Computed values

Within HSE06, a (110)-oriented surface of Ba2 O8 Zr3 [C2/m, #12] (5.7 Å film) is found to have a conduction band minimum below the vacuum level of 1.2 eV.
Within r²SCAN, Ca incorporated on the Pt sublattice in L12 PtNi3 [Pm-3m, #221] (1 in 8) (remark: doubtful: it includes the strain energy of another functional's geometry) is found to have a ΔE_sub of 1.7 eV.
Within HSE06, Ca1 Sc1 Se2 [P4/nmm, #129] is found to have an electronic DOS in a window of about ±0.4 eV centered on the Fermi energy of 0.300 states/eV per atom.
The (100) surface of Sr3SeTe2 [Immm] (9.1 Å film) was studied in HSEsol, where its computed minimum direct energy gap equals 2.571 eV.